Simulation summary

CuAuSe3 in #15 was studied in DFT-r2SCAN, where its net magnetic moment equals 0.00 μB per atom. Within r²SCAN+rVV10, Na2Bi4O7 in #2 is found to have a formation energy of -1.32 eV per atom.